Calculated properties

a-InGaZnO₄ (cooling rate 3 K/ps), O atom (neighbours Ga at 1.80 Å (which has 4 O), Zn at 1.94 Å (4 O), Zn at 1.95 Å (4 O)), quenched structure 1, no defects, broadening of 1 eV, energy axis shifted so the ZnO peak matches experiment; r2SCAN with half a core hole (remark: such values missed their lab check; a learned potential made the glass); O K-edge XANES onset energy at σ = 0.25 Mb: 532.19 eV; spectral centroid Ec of the oxygen K-edge absorption in the range 528 to 548 eV: 539.04 eV; O K-edge XAS peak position (1st of 2 peaks): 536.9 eV; photon energy of O K-edge absorption peak 2 of 2: 544.6 eV